Computed values

| Formula | System | Theory | Remark | EA [eV] |
|---|---|---|---|---|
| ordered AsSeBr0.25Cl0.25I0.5 | two-dimensional (2D) nanosheet | DFT-PBE | doubtful: the k-points may have missed a band edge, or a crossing of bands | 4.05 |
| Bi1 Cd1 Sb1 Te4 | two-dimensional (2D) nanosheet | DFT (LDA) | - | 4.64 |
| In1 Sb1 Se2 Te1 | two-dimensional (2D) nanosheet | PW91 | doubtful | 5.00 |
| Sb2 Se1 Te2 | two-dimensional (2D) nanosheet | DFT-PBE | doubtful | 4.77 |
| TiSnS4 | sheet | DFT-HSE06 | - | 6.08 |
| Pb1 S6 Ta1 V1 | two-dimensional (2D) nanosheet | DFT (LDA) | - | 5.79 |
| GaTe | sheet, +2.4% biaxial strain in its plane | revTPSS | - | 3.84 |
| In3Al2GaSe4Te2 | sheet, +3% uniaxial strain along a shortest lattice vector | PBE+D4 | - | 4.18 |
| As1 F1 Pt1 | two-dimensional (2D) nanosheet, +0.75% in-plane uniaxial strain perpendicular to the shortest lattice vector | DFT-PBE | doubtful | 4.12 |
| ordered PtS0.5Se1.5 | two-dimensional (2D) nanosheet, ε_biax = -1% in plane | DFT (LDA) | doubtful | 4.16 |
| As1 N2 Sb1 | two-dimensional (2D) nanosheet, ε_biax = +2.25% in plane | DFT-PBE | - | 3.13 |
| Ga1 In2 S1 Se2 | two-dimensional (2D) nanosheet, +1.5% uniaxial strain along the shortest lattice vector | DFT-PBEsol | - | 4.52 |